Calculated properties

Within DD-PBE0 on HSE06 geometries, substitutional Ge adjacent to a H interstitial defect in diamond cubic Si (charge 0, spin 1/2, about C3v symmetry, nucleus: Si with 4 Si at 2.34 to 2.36 Å, 8.15 Å from the atom with the most spin, mean of 3 alike) (remark: this charge is never the stable one; probably depends on the cell's size; the isotropic part lacks core polarization) is found to have a ²⁹Si isotropic hyperfine coupling constant of -23.6 MHz and a silicon-29 dipolar hyperfine coupling constant (A∥ − A_iso)/2 of -0.67 MHz.